Computed values

DFT (PBE) gives Ba6SiGeO10 in I-42m (remark: doubtful: it includes the strain energy of another functional's geometry) a ΔE_mix vs. I4/mcm Ba3SiO5 and I4/mcm Ba3GeO5 of 2.487 meV/atom.